r2SCAN meta-GGA run on AlBa₂Ga₃Zn₄ [P-4m2] finished: volume-normalized absorption cross section of a small nanosphere in water (400–700 nm) = 15 μm²/μm³, volume-normalized absorption cross section of a small nanosphere in water (700–1350 nm) = 7.0 μm²/μm³
r2SCAN meta-GGA run on LaNi2Cu4 [I4/mmm] finished: volume-normalized absorption cross section of a small nanosphere in water (400–700 nm) = 17 μm²/μm³, volume-normalized absorption cross section of a small nanosphere in water (700–1350 nm) = 5.0 μm²/μm³
r2SCAN meta-GGA run on Rh2PdSn2 [P4/mbm] finished: volume-normalized absorption cross section of a small nanosphere in water (400–700 nm) = 20 μm²/μm³, volume-normalized absorption cross section of a small nanosphere in water (700–1350 nm) = 8.0 μm²/μm³
r2SCAN meta-GGA run on Ga₅InZn [P4/mmm] finished: volume-normalized absorption cross section of a small nanosphere in water (400–700 nm) = 3.3 μm²/μm³, volume-normalized absorption cross section of a small nanosphere in water (700–1350 nm) = 1.1 μm²/μm³
r2SCAN meta-GGA run on MgPd3In3 [R-3m] finished: volume-normalized absorption cross section of a small nanosphere in water (400–700 nm) = 32 μm²/μm³, volume-normalized absorption cross section of a small nanosphere in water (700–1350 nm) = 2.9 μm²/μm³
r2SCAN meta-GGA run on BaCu₂Pt [R3m] finished: volume-normalized absorption cross section of a small nanosphere in water (400–700 nm) = 20 μm²/μm³, volume-normalized absorption cross section of a small nanosphere in water (700–1350 nm) = 7.3 μm²/μm³
r2SCAN+rVV10 run on Sb₃Y [Pmm2] finished: volume-normalized absorption cross section of a small nanosphere in water (400–700 nm) = 13 μm²/μm³, volume-normalized absorption cross section of a small nanosphere in water (700–1350 nm) = 3.8 μm²/μm³
r2SCAN meta-GGA run on Ca4PdPt2Ag [R-3m] finished: volume-normalized absorption cross section of a small nanosphere in water (400–700 nm) = 32 μm²/μm³, volume-normalized absorption cross section of a small nanosphere in water (700–1350 nm) = 3.8 μm²/μm³
r2SCAN meta-GGA run on Ge₂Ir₂La [P4/nmm] finished: volume-normalized absorption cross section of a small nanosphere in water (400–700 nm) = 17 μm²/μm³, volume-normalized absorption cross section of a small nanosphere in water (700–1350 nm) = 5.5 μm²/μm³
r2SCAN meta-GGA run on cubic PSn finished: volume-normalized absorption cross section of a small nanosphere in water (400–700 nm) = 7.5 μm²/μm³, volume-normalized absorption cross section of a small nanosphere in water (700–1350 nm) = 6.9 μm²/μm³
r2SCAN meta-GGA run on Au₄Ca₃Sn₄ [Immm] finished: volume-normalized absorption cross section of a small nanosphere in water (400–700 nm) = 16 μm²/μm³, volume-normalized absorption cross section of a small nanosphere in water (700–1350 nm) = 5.7 μm²/μm³
r2SCAN meta-GGA run on Y2RhGe2 [P4/mbm] finished: volume-normalized absorption cross section of a small nanosphere in water (400–700 nm) = 13 μm²/μm³, volume-normalized absorption cross section of a small nanosphere in water (700–1350 nm) = 5.3 μm²/μm³
r2SCAN meta-GGA run on MnCoAl2 [I4/mmm] finished: volume-normalized absorption cross section of a small nanosphere in water (400–700 nm) = 14 μm²/μm³, volume-normalized absorption cross section of a small nanosphere in water (700–1350 nm) = 4.3 μm²/μm³
r2SCAN meta-GGA run on HfMgP₄Sc₂ [P2/m] finished: volume-normalized absorption cross section of a small nanosphere in water (400–700 nm) = 13 μm²/μm³, volume-normalized absorption cross section of a small nanosphere in water (700–1350 nm) = 3.5 μm²/μm³
r2SCAN meta-GGA run on AsPdTb [Pnma] finished: volume-normalized absorption cross section of a small nanosphere in water (400–700 nm) = 11 μm²/μm³, volume-normalized absorption cross section of a small nanosphere in water (700–1350 nm) = 2.8 μm²/μm³
r2SCAN meta-GGA run on Ta3Nb [Fm-3m] finished: volume-normalized absorption cross section of a small nanosphere in water (400–700 nm) = 17 μm²/μm³, volume-normalized absorption cross section of a small nanosphere in water (700–1350 nm) = 3.9 μm²/μm³
r2SCAN meta-GGA run on Ag₂CaGa₃ [C2/m] finished: volume-normalized absorption cross section of a small nanosphere in water (400–700 nm) = 13 μm²/μm³, volume-normalized absorption cross section of a small nanosphere in water (700–1350 nm) = 3.6 μm²/μm³
r2SCAN meta-GGA run on Sc2Pd2Ag [C2/c] finished: volume-normalized absorption cross section of a small nanosphere in water (400–700 nm) = 19 μm²/μm³, volume-normalized absorption cross section of a small nanosphere in water (700–1350 nm) = 6.5 μm²/μm³
r2SCAN meta-GGA run on AgCa₂Ni₂ [Immm] finished: volume-normalized absorption cross section of a small nanosphere in water (400–700 nm) = 17 μm²/μm³, volume-normalized absorption cross section of a small nanosphere in water (700–1350 nm) = 6.6 μm²/μm³
r2SCAN meta-GGA run on NaRh₆Si₄ [P-6m2] finished: volume-normalized absorption cross section of a small nanosphere in water (400–700 nm) = 15 μm²/μm³, volume-normalized absorption cross section of a small nanosphere in water (700–1350 nm) = 4.7 μm²/μm³
r2SCAN meta-GGA run on TmCoIn5 [P4/mmm] finished: volume-normalized absorption cross section of a small nanosphere in water (400–700 nm) = 10 μm²/μm³, volume-normalized absorption cross section of a small nanosphere in water (700–1350 nm) = 4.6 μm²/μm³
r2SCAN meta-GGA run on B₃PdPt₅ [C2/m] finished: volume-normalized absorption cross section of a small nanosphere in water (400–700 nm) = 16 μm²/μm³, volume-normalized absorption cross section of a small nanosphere in water (700–1350 nm) = 7.2 μm²/μm³
r2SCAN meta-GGA run on LaPd₂Zn [Pnma] finished: volume-normalized absorption cross section of a small nanosphere in water (400–700 nm) = 16 μm²/μm³, volume-normalized absorption cross section of a small nanosphere in water (700–1350 nm) = 6.4 μm²/μm³
r2SCAN meta-GGA run on Mg₆Pd₂Pt [P-3m1] finished: volume-normalized absorption cross section of a small nanosphere in water (400–700 nm) = 24 μm²/μm³, volume-normalized absorption cross section of a small nanosphere in water (700–1350 nm) = 3.3 μm²/μm³